| Formula | Space group | Case | Functional | Remark | Result |
|---|---|---|---|---|---|
| alpha-quartz silica | P3$_2$21, trigonal | Zr-P pair (ZrSi–PSi), charge +1, atom: Zr with 4 O at 1.91 to 2.03 Å, part of the defect | HSE06 ΔSCF on r²SCAN geometries | such values missed their lab check, which had only other elements | core-level Zr 3d binding-energy shift (relative to Zr on Si's site at charge 0) 1.25 eV |
| 6.25 cat.% Y-doped monoclinic (P21/c) ZrO$_2$ with charge-compensating vacancies on 1.56% of the oxygen sites and the dopants filling consecutive cation planes perpendicular to the c axis of the polar phase | - | stress-free, Zr30Y2O63 cell | r²SCAN | not checked against measurements | energy relative to the polar Pca21 phase -41.8 meV per formula unit |